First-principles data

Task: estimate the r²SCAN+SOC result for n-type carriers in magnesium mercury telluride MgHgTe$_2$ [I-42d].
Answer: absolute Seebeck coefficient S(T = 900 K) at doping level N = 1e+18 cm⁻³ -385 uV/K, absolute Seebeck coefficient S(T = 900 K) at doping level N = 1e+19 cm⁻³ -202 uV/K and absolute Seebeck coefficient S(T = 900 K) at doping level N = 1e+20 cm⁻³ -91 uV/K

Task: estimate the HSE06 result for holes in ErCuPb [P63mc].
Answer: absolute Seebeck coefficient S(T = 900 K) at doping level N = 1e+18 cm⁻³ -27 uV/K, absolute Seebeck coefficient S(T = 900 K) at doping level N = 1e+19 cm⁻³ -27 uV/K, absolute Seebeck coefficient S(T = 900 K) at doping level N = 1e+20 cm⁻³ -26 uV/K and absolute Seebeck coefficient S(T = 900 K) at doping level N = 1e+21 cm⁻³ 2 uV/K

Task: estimate the r²SCAN+SOC result for n-type carriers in strontium tin fluoride Sr$_2$SnF$_8$ [C2/m].
Answer: absolute Seebeck coefficient S(T = 900 K) at doping level N = 1e+18 cm⁻³ -603 uV/K, absolute Seebeck coefficient S(T = 900 K) at doping level N = 1e+19 cm⁻³ -406 uV/K, absolute Seebeck coefficient S(T = 900 K) at doping level N = 1e+20 cm⁻³ -215 uV/K and absolute Seebeck coefficient S(T = 900 K) at doping level N = 1e+21 cm⁻³ -68 uV/K

Task: estimate the r²SCAN+SOC result for n-type carriers in SnHfSrBaO$_6$ [F-43m].
Answer: absolute Seebeck coefficient S(T = 900 K) at doping level N = 1e+18 cm⁻³ -529 uV/K, absolute Seebeck coefficient S(T = 900 K) at doping level N = 1e+19 cm⁻³ -334 uV/K and absolute Seebeck coefficient S(T = 900 K) at doping level N = 1e+20 cm⁻³ -171 uV/K

Q: What does r²SCAN+SOC give for free holes in In$_2$AsP [P-4m2] (remark: The undoped crystal's own electrons and holes change the coefficient by 10 μV/K or more up to 10¹⁸ per cm³ at 600 K and up to 10¹⁹ at 900 K, and the second set's often at heavier doping and lower temperature too. Those values hang on the gap, and on giving electrons and holes the same relaxation time. r2SCAN usually makes a gap too narrow. HSE06 gives these bands a gap of 0.81 eV)?
A: The absolute Seebeck coefficient S(T = 900 K) at doping level N = 1e+18 cm⁻³ is 66 uV/K, the absolute Seebeck coefficient S(T = 900 K) at doping level N = 1e+19 cm⁻³ is 442 uV/K, the absolute Seebeck coefficient S(T = 900 K) at doping level N = 1e+20 cm⁻³ is 271 uV/K and the absolute Seebeck coefficient S(T = 900 K) at doping level N = 1e+21 cm⁻³ is 118 uV/K.

Task: estimate the r²SCAN+SOC result for free holes in cubic SnO$_2$ [Pa-3].
Answer: absolute Seebeck coefficient S(T = 900 K) at doping level N = 1e+18 cm⁻³ 898 uV/K, absolute Seebeck coefficient S(T = 900 K) at doping level N = 1e+19 cm⁻³ 703 uV/K, absolute Seebeck coefficient S(T = 900 K) at doping level N = 1e+20 cm⁻³ 505 uV/K and absolute Seebeck coefficient S(T = 900 K) at doping level N = 1e+21 cm⁻³ 306 uV/K

Task: estimate the HSE06+SOC result for electrons in Sr3SeS2 [Immm].
Answer: absolute Seebeck coefficient S(T = 900 K) at doping level N = 1e+18 cm⁻³ -633 uV/K, absolute Seebeck coefficient S(T = 900 K) at doping level N = 1e+19 cm⁻³ -435 uV/K, absolute Seebeck coefficient S(T = 900 K) at doping level N = 1e+20 cm⁻³ -242 uV/K and absolute Seebeck coefficient S(T = 900 K) at doping level N = 1e+21 cm⁻³ -85 uV/K

Task: estimate the r²SCAN+SOC result for electrons in NaEr(PO4)F [C2/m].
Answer: absolute Seebeck coefficient S(T = 900 K) at doping level N = 1e+18 cm⁻³ -548 uV/K, absolute Seebeck coefficient S(T = 900 K) at doping level N = 1e+19 cm⁻³ -351 uV/K and absolute Seebeck coefficient S(T = 900 K) at doping level N = 1e+20 cm⁻³ -168 uV/K

Task: estimate the HSE06+SOC result for free holes in ScGeF$_7$ [P2$_1$/m] (remark: The holes are so heavy that they may hop rather than move in bands, which the calculation assumes).
Answer: absolute Seebeck coefficient S(T = 900 K) at doping level N = 1e+18 cm⁻³ 848 uV/K, absolute Seebeck coefficient S(T = 900 K) at doping level N = 1e+19 cm⁻³ 650 uV/K, absolute Seebeck coefficient S(T = 900 K) at doping level N = 1e+20 cm⁻³ 452 uV/K and absolute Seebeck coefficient S(T = 900 K) at doping level N = 1e+21 cm⁻³ 255 uV/K

Q: What does HSE06+SOC give for n-type carriers in InBF$_4$ [Pnma]?
A: The absolute Seebeck coefficient S(T = 900 K) at doping level N = 1e+18 cm⁻³ is -675 uV/K, the absolute Seebeck coefficient S(T = 900 K) at doping level N = 1e+19 cm⁻³ is -477 uV/K, the absolute Seebeck coefficient S(T = 900 K) at doping level N = 1e+20 cm⁻³ is -283 uV/K and the absolute Seebeck coefficient S(T = 900 K) at doping level N = 1e+21 cm⁻³ is -116 uV/K.

Q: What does HSE06+SOC give for free holes in Rb$_2$GeS$_3$ [C2/m]?
A: The absolute Seebeck coefficient S(T = 900 K) at doping level N = 1e+18 cm⁻³ is 811 uV/K, the absolute Seebeck coefficient S(T = 900 K) at doping level N = 1e+19 cm⁻³ is 613 uV/K, the absolute Seebeck coefficient S(T = 900 K) at doping level N = 1e+20 cm⁻³ is 415 uV/K and the absolute Seebeck coefficient S(T = 900 K) at doping level N = 1e+21 cm⁻³ is 222 uV/K.

Q: What does HSE06+SOC give for free holes in NbOI$_3$ [C2]?
A: The absolute Seebeck coefficient S(T = 900 K) at doping level N = 1e+18 cm⁻³ is 692 uV/K, the absolute Seebeck coefficient S(T = 900 K) at doping level N = 1e+19 cm⁻³ is 496 uV/K, the absolute Seebeck coefficient S(T = 900 K) at doping level N = 1e+20 cm⁻³ is 298 uV/K and the absolute Seebeck coefficient S(T = 900 K) at doping level N = 1e+21 cm⁻³ is 106 uV/K.